DFT results

ThCr2Si2-type BaRu₂As₂, (103) facet, Ru termination above As
functional: DFT (r2SCAN)
tensile surface stress τ averaged over in-plane directions: 0.7 N/m

Nb2Pd3S8 (Pbam), (010) surface, ending in S over Pd and S
functional: DFT (r2SCAN)
specific surface energy: 0.3 J m⁻²

wurtzite zinc oxide, interstitial S diffusion, neutral charge state
functional: hybrid DFT (HSE06)
remark: this method missed its lab check
migration energy for three-dimensional diffusion: 0.82 eV

3C-silicon carbide, interstitial Zr diffusion, 2+ charge state
functional: RPA+ on HSE06's orbitals
remark: If the spin changes on the way, to 2 unpaired electrons, the barrier in r2SCAN could be as low as 1.84 eV; HSE06's own value at that k-point differs by 0.58 eV from that with the cell's usual sampling, so the defect's levels disperse or its state differs; this method missed its lab check
migration energy for three-dimensional diffusion: 1.87 eV

benitoite-type BaSi₄O₉, (112̄2) facet, O termination above 2 O, SiO, O, O and Si, from the bulk band edges
functional: hybrid DFT (HSE06)
ionisation energy: 8.5 eV

Cu₂CdSnSe₃S (Cm, monoclinic), substitutional In on the Cd site (InCd)
functional: hybrid DFT (HSE06)
(+/0) defect level above the top of the valence band: 0.74 eV
(+/0) defect level below the bottom of the conduction band: 0.00 eV

wurtz-stannite Cu₂CdSiSe₄, (110) facet, CdSe termination above CuSe, from the bulk band edges
functional: DFT (r2SCAN)
ionisation energy: 4.8 eV

KDy(SO₄)₂·H₂O (P2₁/c, monoclinic), (011) facet, H termination above 2 O (out of O₂H), a half layer of K₂O₂H₂, H (out of O₂H) and O
functional: DFT (r2SCAN)
remark: 4f levels left out
filled surface-state level above Ev: 0.70 eV
tensile surface stress τ averaged over in-plane directions: 0.3 N/m